Calculated properties

Within r2SCAN + spin-orbit coupling, Ni2Pd4Cu3 (C2/m) is found to have an orbital moments (spins along [1 0 −0.59], Ni) of 0.075 μB. Within r2SCAN, TiAsO4F (C2/c) is found to have a rms displacement along one axis at 0 K (Ti) of 0.041 Å, a rms displacement along one axis at 0 K (As) of 0.036 Å, a rms displacement along one axis at 0 K (O) of 0.061 Å and a rms displacement along one axis at 0 K (F) of 0.062 Å. Ir2NiGe4 (C2/m) was studied in r2SCAN, where its quadrupole coupling size (Ir) equals 277 MHz and its highest NQR line (Ir) equals 145 MHz. Sr2EuSbBr3 (P4/mmm) was studied in r2SCAN + spin-orbit coupling, where its orbital moments (spins along c, Eu) equals 0.001 μB and its orbital moments (spins along a, Eu) equals -0.017 μB.